DFT results

When AsCuOTh [P4/nmm] is calculated with MACE-MPA-0 (machine-learned potential), the lowest optical phonon at the zone centre (negative if imaginary) is 73.81 cm⁻¹.

We ran GGA-PBEsol on a neutral Al-on-In antisite (site 2 of 2) in InAl2As3 [P1] (24-atom cell, from the pure elements) and found that its formation energy is -0.55 eV.